formula	space group	functional	remark	result
Ag2Cl6MgSr	R3, #146	HSE06	-	calculated E_g^dir 4.20 eV; calculated band gap including spin-orbit coupling 4.14 eV
ErFSe	Pnma, #62	r2SCAN shifted to the HSE06 gap	4f levels left out	lowest photon energy with direct absorption coefficient α_dir ≥ 1 μm⁻¹ 3.37 eV; calculated excess of the optical onset over the energy gap 0.47 eV; lowest photon energy with direct absorption coefficient α_dir ≥ 10 μm⁻¹ 3.93 eV; 589 nm absorption coefficient due to k-conserving transitions 0.00 per μm; η_max of an ideal 0.5 μm thick solar cell (direct transitions only) 1.9 %
Au4BaMg4	P42/nmc, #137	r2SCAN	-	mean atoms-in-molecules (AIM) basin volume for Ba 28.8 Å³; mean atoms-in-molecules (AIM) basin volume for Mg 7.1 Å³; mean atoms-in-molecules (AIM) basin volume for Au 37.8 Å³
Mn3Na4NiS8	R-3m, #166	HSE06	-	calculated energy gap for one spin direction 2.53 eV
Ag3Mg9Sr	C2/m, #12	r2SCAN	-	atomic volume 22.3 Å³ per atom
CuGeRh2	P4/mmm, #123	r2SCAN	-	mean Bader charge on rhodium atoms -0.37 e; mean Bader charge on copper atoms 0.26 e; mean Bader charge on germanium atoms 0.48 e
MgNaS3Sb	P21/m, #11	r2SCAN+rVV10	-	calculated E_g^dir 1.72 eV; calculated band gap including spin-orbit coupling 1.50 eV
phase III nitrate of potash	-	HSE06	-	calculated E_g^dir 5.12 eV; calculated band gap including spin-orbit coupling 5.12 eV
Ge2IrSc6	P-62m, #189	r2SCAN	-	wavelength of the reflectance dip 400 nm; reflectance at the local minimum of the reflection spectrum 39 %
NbSi2Zr	Pmc21, #26	r2SCAN	-	plasma energy 3.90 eV; square root of the mean-square Fermi velocity 4.58 ×10⁵ m/s; interconnect figure of merit ρλ 16.3 ×10⁻¹⁶ Ω m²; lowest plasma frequency ω_p 3.62 eV; largest principal plasma frequency 4.38 eV; ρ_0λ along the best axis 12.3 ×10⁻¹⁶ Ω m²
CaCoNiB2	I-4m2	r2SCAN	-	interband imaginary permittivity ε″ at 3 eV 8.5; interband imaginary permittivity ε″ at 5 eV 5.6
Ca2Cl6NaRb	R3, #146	r2SCAN+rVV10	-	calculated E_gap 5.96 eV